formula & space group & case & method & remark & result \\
\hline
4H-SiC (P63mc) doped with 7.6×10²⁰ cm⁻³ Al (1.56% of the C sublattice) & - & periodic array of neutral dopants, site beside 4 Si (hexagonal), at the undoped r2SCAN lattice, site symmetry 3m, no spin-orbit coupling & LAK on r2SCAN geometries & not checked against measurements; another form is close in energy, and other methods may prefer it & magnetic moment per dopant 1 μB; magnetic moment on Al 0.15 μB; magnetic moment on Al's neighbors 0.20 μB \\
polar orthorhombic (Pca21) HfO2 with Co on 3.12% of the cation sites and compensating vacancies on 1.56% of the O sites & - & stress-free, one quasi-random Hf31CoO63 cell & hybrid DFT (HSE06) & not checked against measurements & Hill bulk modulus 210 GPa; Hill shear modulus 111 GPa \\
monoclinic hafnium oxide & - & interstitial H atom next to an interstitial F atom, charge +1, spin 1/2, about C1 symmetry, nucleus: Hf with 7 O at 2.04 to 2.24 Å, 4.25 Å from the atom with the most spin & hybrid DFT (HSE06) & - & net spin on the atom (in its Voronoi cell) 0.005 electrons; net p spin on the atom (in its PAW sphere) 0.001 electrons; net d spin on the atom (in its PAW sphere) 0.004 electrons \\
surface reaction CHCHCHCHCO(ads) + O(ads) → CCHCHCHCO(ads) + OH(ads) on Co(0001) & - & - & r2SCAN+rVV10//rev-vdW-DF2 & not checked against measurements; its magnetic state may differ from rev-vdW-DF2's & reaction energy (each species adsorbed separately) 0.07 eV \\
antipolar Pbca ZrO$_2$ (100) slab in vacuum (6 cation layers) & - & indexed on a 10.1 × 5.3 × 5.1 Å cell, with 2 H2O taken up on each face per 27 Å² cell & r2SCAN on r2SCAN+rVV10 geometries & the same calculation in r2SCAN+rVV10 missed its lab check & surface energy (mean of both faces, relative to the crystal and free H2O at 0 K) -0.14 J/m2; energy change from the bare film (per H2O taken up, negative if favorable) -1.682 eV \\
elementary step CH$_2$C(C)CH* → CH$_2$CC* + CH* over Ru(0001) in the presence of 3.9 preadsorbed CN species per nm² & - & 1.02 nm² cell & harmonic transition-state theory on rev-vdW-DF2 & this method missed its lab check on clean surfaces' barriers; the layer rearranges into a higher form than its reference, and a lower one may exist & log10 of the backward rate constant in s⁻¹ (300 °C, per site at unit coverages) 3.8 \\
Si in place of one Nb atom 3.3 Å below the Si-terminated NbSi2(10-12) surface & - & - & RPBE on rescaled rev-vdW-DF2 geometries & the same calculation in rev-vdW-DF2 missed its lab check on pure metals & substitution energy (Si taken from solid Si, Nb returned to solid Nb) 3.48 eV; segregation energy (from the like site 4.1 Å deep, negative if this site is favored) -0.48 eV \\
trigonal Al$_3$Pt$_2$ & P$\bar{3}$m1, #164 & stoichiometric crystal & RPBE + transition-state theory with r2SCAN vibrations & the same calculation in r2SCAN missed its lab check on diffusion in compounds; a lower path may exist & Arrhenius activation energy at 300 °C of the net-transport (not tracer) diffusivity of Al (along c) 1.91 eV; log10 of the net-transport (not tracer) diffusivity of Al in cm²/s at 100 °C (along c) -27.3; log10 of the net-transport (not tracer) diffusivity of Al in cm²/s at 300 °C (along c) -18.4; log10 of the net-transport (not tracer) diffusivity of Al in cm²/s at 400 °C (along c) -15.9 \\
H-adsorbed δ-Ni$_2$Si(100) (Ni termination, axis order b < a < c) & - & 1.05 nm² cell & optB88-vdW//rev-vdW-DF2 & not checked against measurements; at best metastable in rev-vdW-DF2 & mean formation energy per adsorbate (15.3 per nm², against H2(g)) -0.06 eV \\
H transfer from adsorbed EtCpH to the Rh(111) surface to form adsorbed EtCp & - & EtCpH: 1-ethylcyclopentadiene & RPBE//rev-vdW-DF2 & not checked against measurements & reaction energy (each species adsorbed separately) -0.53 eV \\
dissociative ionization of gaseous TiFCl$_2$ into TiCl$_2$ + F⁺ + 2 e⁻ by electron impact & - & - & r2SCAN-D4//ωB97X-D3(BJ) & not checked against measurements & thermochemical threshold energy at 0 K 23.78 eV \\
gas-phase dissociation ZnMe(dmae) → Zn(dmae) + CH3 & - & dmae: 2-dimethylaminoethoxo & ωB97M-V//ωB97X-D3(BJ) & not checked against measurements & bond dissociation energy at 0 K 3.23 eV \\
single gas-phase pair of neutral Al and Au atoms & - & lowest electronic state found, positive if the Au end is positive & scalar-relativistic r2SCAN & - & dipole moment (0.25 Å apart) -3.29 D; dipole moment (0.3 Å apart) -4.82 D; dipole moment (0.35 Å apart) -3.15 D; dipole moment (0.4 Å apart) -1.45 D; dipole moment (0.45 Å apart) -0.60 D; dipole moment (0.5 Å apart) 0.10 D \\
beta-ZrF$_4$ (100) & - & reaction Zr* + F* + HNMe2(g) → Zr(NMe2)* + HF(g) at a top Zr atom (originally bonded to 6 F), 1.54 nm² cell & ωB97M-V//r2SCAN+rVV10 & not checked against measurements & reaction energy of the ligand's uptake 0.66 eV \\
rutile TiO2 with 2 Lu for Ti and 1 O vacancy in 12 formula units & - & lowest arrangement found, stress-free, space group Pm, the ideal rutile cell's axes a ≤ b, single domain at 0 K and fixed strain & DFT (LDA) & the same calculation in r2SCAN+rVV10 missed its lab check; the rutile cell can't hold a distortion that may lower it; the cell is polar, so this may be a frozen ferroelectric's response; undoped rutile TiO2 comes out much too soft & mean static permittivity 54.4; static permittivity along a 48.4; static permittivity along b 48.4; static permittivity along c 66.5 \\
otherwise H-terminated Si(110) & - & band of the Si-H stretch of SiH bonded to Ge and two Si (one mode per cell) at the reacting site after the step Cl* + H* → HCl(g) (at two bonded surface atoms (Si-Cl and Ge-H)), 1.3 nm² cell & rev-vdW-DF2 & the product may have lower forms & harmonic wavenumber 2049 cm-1 \\
gaseous Zr(NMe2)4⁺ & - & doublet, cation of: tetrakis(dimethylamido)zirconium (TDMAZ) & ωB97X-D3(BJ) & - & Hirshfeld charge on the Zr atom 0.69 e; least positive Hirshfeld charge on one dimethylamido ligand -0.03 e; most positive Hirshfeld charge on one dimethylamido ligand 0.38 e; Hirshfeld spin population on the Zr atom 0.00; lowest Hirshfeld spin population on one dimethylamido ligand 0.02; highest Hirshfeld spin population on one dimethylamido ligand 0.93 \\
the transition state of the gas-phase oxidative addition PtCl2(CO)2 + HI → PtHCl2I(CO)2 & - & singlet path & ωB97X-D3(BJ) & - & I-H distance (breaking bond) 1.84 Å; I-H Mayer bond order (breaking bond) 0.60; Pt-I distance (forming bond) 2.72 Å; Pt-I Mayer bond order (forming bond) 0.51; Pt-H distance (forming bond) 1.72 Å; Pt-H Mayer bond order (forming bond) 0.37 \\
amorphous SiO2 with 4.1 OH per nm² & - & reaction [C5H13O2Si]* + Mo(cht)(CO)3 → [C5H13O2Si]Mo(cht)(CO)2* + CO (Mo(cht)(CO)3 = tricarbonyl(cycloheptatriene)molybdenum) at a full inhibitor layer of trimethoxy(propyl)silane (bound by Si(nPr)(OMe)3 + H* → SiC5H13O2* + CH4O; 2.8 per nm²), less one molecule per cell,, 1.45 nm² cell & HSE06-D3(BJ)//r2SCAN+rVV10 & not checked against measurements; from a constrained structure, not a true saddle; one patch of a glass that a learned potential made; the constraint may raise the top; the slab has a lower form & transition-state energy (relative to the separated reactants) 1.22 eV; activation barrier (from the adsorbed state) 2.22 eV \\
CaZrO$_3$ with the perovskite structure & - & stress-free, space group Pnma, pseudocubic axes a ≤ b ≤ c & DFT (LDA) & the same calculation in r2SCAN+rVV10 missed its lab check & soft-mode frequency along a 89 cm-1; soft-mode frequency along b 180 cm-1; soft-mode frequency along c 180 cm-1; soft-mode share of the ionic permittivity along a 0.61; soft-mode share of the ionic permittivity along b 0.17; soft-mode share of the ionic permittivity along c 0.17 \\
amorphous InGaZnO$_4$ cooled from the melt at 3 K/ps & - & In atom (bonded to 6 O; 3.42 Å from the defect) at interstitial H (charge -1; as H on metal; nearest metals Zn at 1.8 Å, In at 2.0 Å, Zn at 2.1 Å, Ga at 3.1 Å and Ga at 3.4 Å) & DFT (r2SCAN) & not checked against measurements; a learned potential made the glass; usually not the lowest form at this charge; includes a lasting rearrangement of the glass; without the cell's charged background, about 0.2 eV higher per unit of positive charge; with the core hole its sign may differ & initial-state In 1s binding-energy shift (relative to its element's mean in the defect-free film) -0.23 eV; initial-state In 1s binding-energy shift (relative to the same atom without the defect) -0.07 eV \\
bare W(110) & - & reaction Mo(CO)6 → Mo(CO)5* + CO* at a full inhibitor layer of 1-hexyne (bound by BuCCH → C6H9* + ½ H2; 5.4 per nm²), 1.48 nm² cell & rev-vdW-DF2//r2SCAN+rVV10 & not checked against measurements; from a constrained structure, not a true saddle & transition-state energy (relative to the separated reactants) 4.48 eV; activation barrier (from the adsorbed state) 4.81 eV; shift of the transition-state energy by the inhibitor (inhibited less uninhibited surface, each at its best site) 9.32 eV \\
trigonal Al$_3$Ni$_2$(01$\bar{1}$2) surface & P$\bar{3}$m1, #164 & axes: 4.0 × 4.0 × 4.9 Å & rev-vdW-DF2 & not checked against measurements & work function 4.83 eV \\
amorphous Si$_3$N$_4$ surface with 4.3 NH$_2$ and 4.3 NH groups per nm² after MoF$_6$ reacts with N-H* to form N-MoF$_5$* and release HF & - & reaction MoF5* + H2 → MoHF4* + HF, 1.16 nm² cell & rev-vdW-DF2//r2SCAN+rVV10 & not checked against measurements; its edge-sharing tetrahedra may be unusually reactive; one patch of a glass that a learned potential made; the precursor's own reaction is doubtful; the slab has a lower form & reaction energy (from the separated reactants to the adsorbed products) 0.82 eV; reaction energy (from the separated reactants to the separated products) 1.47 eV; reaction energy (from the separated reactants to the separated products, with the surface annealed) 0.99 eV; desorption energy of the gaseous product 0.65 eV \\